rhombohedral Hf₄NbC₃N₂ [R3̄m] by r²SCAN -> N(E) within ~0.2 eV of E_F 0.209 states/eV per atom
tetragonal Mn₂NiMg₃ [P4/mmm], using the Mn₂NiAl₃ cell parameters by LAK -> N(E) within ~0.2 eV of E_F 0.399 states/eV per atom, spin polarization around the Fermi energy -42.44 %, maximum local spin moment 3.223 μ_B
tetragonal BaRhIrSn₂ [I4̄m2], biaxial ε_∥ = +2.4%, (100) plane by SCAN -> N(E) within ~0.2 eV of E_F 0.345 states/eV per atom
monoclinic WMo₆ [C2/m] by GGA-PBEsol -> N(E) within ~0.2 eV of E_F 0.623 states/eV per atom
orthorhombic RhCu₂Al₄ [Cmmm], biaxial ε_∥ = -1%, (001) plane by GGA-PBEsol -> N(E) within ~0.2 eV of E_F 0.247 states/eV per atom, avg. in-plane stress (+ = tension) -2.788 GPa
rhombohedral Nb₂RuCo₃ [R3̄m], +3% (0001) biaxial strain, out-of-plane dimension fixed by GGA-PBEsol -> N(E) within ~0.2 eV of E_F 1.648 states/eV per atom, E_strained − E_unstrained 40.34 meV/atom, avg. in-plane stress (+ = tension) 15.57 GPa
cubic Ba₂SrScO₆ [Fm3̄m], under 4 GPa by OFR2 -> N(E) within ~0.2 eV of E_F 1.450 states/eV per atom
orthorhombic Y₂PbSi [Amm2] by HSE12 -> N(E) within ~0.2 eV of E_F 0.352 states/eV per atom, average v_F 6.830 10⁵ m/s
tetragonal Al₅SiS₄ [I4/m] by rMS-RPBEl -> N(E) within ~0.2 eV of E_F 0.254 states/eV per atom
rhombohedral HfTi₃CrC₅ [R3m] by GGA-PBEsol -> N(E) within ~0.2 eV of E_F 0.307 states/eV per atom
rhombohedral Ta₂Nb₂SiC₂ [R3m], +2.4% (0001) biaxial strain, out-of-plane dimension fixed by r²SCAN -> N(E) within ~0.2 eV of E_F 0.596 states/eV per atom, avg. in-plane stress (+ = tension) 10.44 GPa
cubic Ti₃Sb by GGA-PBEsol -> N(E) within ~0.2 eV of E_F 1.626 states/eV per atom
hexagonal MnGa₂Al₆ [P6̄2m], [0001] axis strained uniaxially by -1% by mBEEF -> N(E) within ~0.2 eV of E_F 0.287 states/eV per atom, E_strained − E_unstrained 0.079 meV/atom, uniaxial stress (tension positive) -0.911 GPa
Co2Cu7 [P-31m] by SCAN+rVV10 -> N(E) within ~0.2 eV of E_F 0.463 states/eV per atom, spin polarization around the Fermi energy -37.75 %, maximum local spin moment 1.832 μ_B
cubic Sr₂RuAlO₆ [Fm3̄m], biaxial ε_∥ = +1%, (001) plane by BEEF-vdW (remark: not the ground state) -> N(E) within ~0.2 eV of E_F 0.132 states/eV per atom, spin polarization around the Fermi energy 31.95 %, maximum local spin moment 1.865 μ_B, E_strained − E_unstrained 1.845 meV/atom, avg. in-plane stress (+ = tension) 2.738 GPa
rhombohedral Hf₃In₂ [R3̄m], under 1 GPa by LDA -> N(E) within ~0.2 eV of E_F 0.938 states/eV per atom